First-principles data

At the r2SCAN meta-GGA level, Y4RuGe8 (Pmm2) shows a volume of 20.8 Å³ per atom.
At the r2SCAN meta-GGA level, Ca8AuP5 (I-4) shows a volume of 24.1 Å³ per atom.